First-principles data

At the DFT-PBE level, Ge substituting for Al in layered hexagonal AlN in P6$_3$/mmc, No. 194 (1 in every 16 substituted) shows a theoretical widest gap in the density of states around E$_F$ of 1.718 eV and a theoretical energy gap between occupied and unoccupied states of 0.000 eV. Measurements on undoped AlN (adamantine, P63mc) find a band gap of 6.2 eV (300 K).

According to DFT-PBE, Li$_2$BaGeS$_4$ in I-42m, No. 121 has a theoretical widest gap in the density of states around E$_F$ of 2.134 eV and a theoretical energy gap between occupied and unoccupied states of 2.134 eV. Measurements on Li2BaGeS4 (I-42m) find a band gap of 3.66 eV (tetragonal).

According to DFT-HSE06, a neutral O vacancy (site 2 of 5) in K2TaNbO6 in Pm (30-atom cell) (remark: doubtful: the moment doesn't fit the electron count, so bands are partly filled on this k-mesh) has a theoretical widest gap in the density of states around E$_F$ of 2.745 eV, a theoretical energy gap between occupied and unoccupied states of 0.000 eV, a net magnetic moment of the simulation cell (spin only) of 0.749 Bohr magnetons and a largest on-site spin moment of 0.168 Bohr magnetons. As measured, undoped KTa0.5Nb0.5O3 (alloy) has a band gap of 3.6 eV.

At the DFT (LDA) level, Mg7ZnO8 in P2/m shows a theoretical widest gap in the density of states around E$_F$ of 3.857 eV and a theoretical energy gap between occupied and unoccupied states of 3.857 eV.